Simulation summary

the gas-phase reaction TaCl4(iPr-amd) → TaCl4 + iPr-amd (iPr-amd: N,N'-diisopropylacetamidinato) was studied in ωB97M(2)//PBE0-D3(BJ) (remark: not checked against measurements), where its ΔH_diss(298 K) of the bond equals 408.6 kJ mol⁻¹.

the gas-phase reaction AlHI2 → AlHI + I was studied in PBE0-D3(BJ) (remark: not checked against measurements), where its ΔH_diss(298 K) of the bond equals 328.9 kJ mol⁻¹ and its ΔS_rxn at 298 K and 1 bar equals 133 J/(mol K).